DFT results

formula, symmetry, functional, bulk modulus [GPa]
Mg2Ga2SeS4, P3m1, r2SCAN+rVV10, 45
In2NiSe4, P-3m1, r2SCAN+rVV10, 36
Al3MnTa2, P6_3/mmc, r2SCAN+rVV10, 164
MnCo5Ga4, P4/mmm, DFT-r2SCAN, 177
HgS2Tb4, R-3m, DFT-r2SCAN, 72
Cu7SiZn4, P-1, DFT-r2SCAN, 143
Tc4Fe3Ga2, P-1, DFT-r2SCAN, 208
antifluorite Li2Se, Fm-3m, r2SCAN+rVV10, 36
Be2Ta3, P4/mbm, DFT-r2SCAN, 195
O3SeSr, Pnma, DFT-r2SCAN, 56
O5Sb5Sc9, P4/n, r2SCAN+rVV10, 99
BBeFe, Cmcm, DFT-r2SCAN, 187